Computed values

r2SCAN gives zinc blende SiGe (space group No. 216) (applied [110]–[001] shear of +3.6%) a static k value of 13.
PET-MAD-S 1.6+D3(BJ) (machine-learned potential) gives WSTe (space group No. 187) (+2.4% equibiaxial strain in (0001), other strain components zero) a lowest ω<sub>opt</sub>(Γ) (< 0 if imaginary) of 18.15 cm⁻¹.
PBE+U gives a sheet of CoBrCl an IP of 6.5 eV.
WC predicts that HfNb<sub>2</sub>N<sub>3</sub> (space group No. 164) (under an applied pressure of 7.5 GPa) has a density of states within about 0.2 eV of the Fermi energy of 0.410 states/eV per atom.
LDA predicts that gold dioxide (space group No. 225) has a density of states within about 0.2 eV of the Fermi energy of 0.806 states/eV per atom and an average band velocity magnitude at E<sub>F</sub> of 3.332 10⁵ m/s.
SevenNet-0 (machine-learned potential) gives Nb<sub>3</sub>W<sub>3</sub>C<sub>2</sub>N<sub>4</sub> (space group No. 8) (+0.75% biaxial strain parallel to (001)) a mean atomic volume of 11 Å³/atom.
PET-OMat-S+D3(BJ) (machine-learned potential) predicts that SnPtS<sub>4</sub> (space group No. 10) (+1% biaxial strain parallel to (100)) has a mean atomic volume of 20 Å³/atom.
LDA gives B<sub>2</sub>NP (space group No. 187) a hole eff. mass (directional harmonic avg.) of 0.096 m_e, a Voigt–Reuss–Hill shear modulus of 49.93 GPa, an aggregate Young's modulus Y (VRH) of 128.1 GPa, a single-crystal elastic constant C11 of 476.8 GPa and a single-crystal elastic constant C12 of 240.4 GPa.
PET-OMat-S+D3(BJ) (machine-learned potential) predicts that CsRbCa2I6 (space group P4/mmm) (remark: without LO-TO splitting) has an ω<sub>max</sub>(Γ) of 190 cm⁻¹.
PET-MAD-S 1.6 (machine-learned potential) predicts that MgZn4S5 (space group I-4m2) has a formation enthalpy of -1.1 eV/atom.
PET-OMAD-S (machine-learned potential) gives a free-standing 2D crystal of zinc tungstate (in-plane strain: -1%, biaxial) an E(ε) − E(0) of 1.953 meV per atom and a mean in-plane stress (σ<sub>xx</sub> + σ<sub>yy</sub>)/2 (negative in compression) of -1.679 N/m.
WC predicts that Sr2HfRuO6 (space group P4/mmm) has a net magnetization of 0.2 Bohr magnetons per atom.